| crystal | space group | system | theory | calculated VBM–CBM gap [eV] | measured |
|---|---|---|---|---|---|
| cubic Cs2F6IrNa | Fm-3m, cubic | - | r²SCAN | 2.74 | - |
| tetragonal NiSiV2 | P4/mmm, tetragonal | - | HSE | 0.00 | - |
| orthorhombic BaO3Zn2 | Immm, orthorhombic | - | HSE | 3.15 | - |
| wurtzite BeO | P6_3mc, hexagonal | -2.25% [0001] uniaxial strain, lateral dimensions fixed | HSE | 9.70 | unstrained BeO (P63mc): band gap = 10.59 eV (ground-state structure, not zinc-blende) |
| monoclinic BiS4Sb3Te2 | Cm, monoclinic | - | GW (G₀W₀@r2SCAN) | 0.93 | - |
| tetragonal AgAu2Zn | P4/mmm, tetragonal | P = 16 GPa | HISS | 0.00 | - |
| hexagonal CrN2 | P-6m2, hexagonal | - | B3PW91 | 1.28 | - |
| LiTlC | F-43m | - | revM06 | 0.67 | - |
| tetragonal Br2Cl4HfK2 | I4/m, tetragonal | - | evGW0@r2SCAN | 7.02 | - |
| rutile-type Br2Ca | P4_2/mnm, tetragonal | - | DD-r2SCANH | 7.21 | - |
| orthorhombic BeSeTeZn | Pmm2, orthorhombic | uniaxial strain ε = +1.2% along [001] | HSE | 2.31 | - |
| Sn3PbTe4 | Pm-3m | - | DFT-LDA | 0.00 | - |
| orthorhombic MoTi3 | Cmcm, orthorhombic | - | rev-vdW-DF2 | 0.00 | - |
| monoclinic CaCl4Sn | C2/m, monoclinic | - | DFT-LDA | 2.78 | - |
| FeScF6 | R-3 | - | GGA-PBEsol | 1.52 | - |
| trigonal Bi2CaMg2 | P-3m1, trigonal | P = 0.5 GPa | WC | 0.63 | - |
| monoclinic Pb5S3Se2 | C2/m, monoclinic | - | r2SCAN+rVV10 | 0.57 | - |
| monoclinic Ga2Na2SeTe3 | C2, monoclinic | - | DD-RSH-CAM | 2.84 | - |
| hexagonal GeLiN | P6_3mc, hexagonal | - | r2SCANh | 2.37 | - |
| trigonal FeV2 | P-3m1, trigonal | - | HSE | 0.00 | - |
| CY2 electride | R-3m, rhombohedral | +1.6% (0001) biaxial strain | BEEF-vdW | 0.00 | unstrained CY2 (R-3m): band gap = 0 eV (metallic, no gap) |
| tetragonal AlAu2BSe4 | I-4, tetragonal | - | DD-r2SCANH | 1.29 | - |
| trigonal In2N3Sc | P3m1, trigonal | +1% (0001) biaxial strain | HSE | 1.58 | - |
| monoclinic LaNbO6Sr2 | C2/m, monoclinic | cell parameters taken from Ba2LaNbO6 | HSE | 4.57 | - |
| tetragonal Al2GaInN4 | P-42m, tetragonal | +2.4% (110) biaxial strain | WC | 1.48 | - |
| orthorhombic O4SiSn | Cmmm, orthorhombic | +2% (010) biaxial strain | DD-RSH-CAM | 4.91 | - |
| chalcopyrite BeN2Si | - | +1% (110) biaxial strain | mBJ | 5.11 | - |
| InGa3N3As | P3m1 | - | GGA-PBEsol | 0.00 | - |
| rhombohedral AlInN2 | R-3m, rhombohedral | - | WC | 1.92 | Al0.5In0.5N (alloy, wurtzite, P63mc): optical gap = 2.56 eV (film, sputtered on sapphire, degenerate n-type 10^20-10^21 cm-3, Burstein-Moss shifted) |
| wurtzite CdO | - | - | HISS | 1.88 | CdO (phase not stated): optical gap = 2.1 eV (table mostly from optical gaps) |
| rhombohedral Al3CuGaInO8 | R3m, rhombohedral | -1.5% (0001) biaxial strain | HSE | 1.62 | - |
| ScRuZn2 | I4/mmm | - | HSE | 0.00 | - |